First-principles data

K2NiF6 (dipotassium hexafluoronickelate) [Fm-3m] | r2SCAN+rVV10 | calculated E_g: 2.47 eV
ZrAg3KSe2S2 [Cmm2] | GW (G0W0 from HSE06) | calculated E_g: 2.52 eV
Al4NiPtAgIr [Amm2] | DFT-r2SCAN | calculated E_g: 0.00 eV
AuIrBa2Ge [P4/nmm], (110) facet, 4.3 Å film | HSE12s | calculated E_g: 0.00 eV
RhPt4, (110) film, about 9 Å thick ({210} on the underlying cubic axes), with Ni for the outermost Pt | PBEsol+DMFT | calculated E_g: 0.00 eV
TiSi2C3 [Imm2], (100) facet, 9.4 Å film | BLYP | calculated E_g: 0.90 eV
NiVGe [Pnma] | GAM | calculated E_g: 0.00 eV
SrMg2PtSi [I4mm] | DFT-HSE06 | calculated E_g: 0.00 eV
GaIrY [Pnma] | DFT-r2SCAN | calculated E_g: 0.00 eV
Ce2O2S [P-3m1] | MS0 | calculated E_g: 0.00 eV
RhPCl2 [P3m1], nanosheet, 1 layer | HSE06+D3 | calculated E_g: 3.25 eV
ordered SrSe0.8Te0.2 [I4/m], (100) facet, 9.9 Å film | HSE12s+SOC | calculated E_g: 2.84 eV
Au3Pd4 [C2/m] | v2-sregTM | calculated E_g: 0.00 eV
SnMgPAs [Cc], (010) facet, 8.5 Å film | DFT-HSE06 | calculated E_g: 1.71 eV
NiPdF6 [R-3], (10-10) facet, 5.7 Å film | DFT-HSE06 | calculated E_g: 0.00 eV
Sn6In5 [C2/m], (110) facet, 5.4 Å film | HISS | calculated E_g: 0.00 eV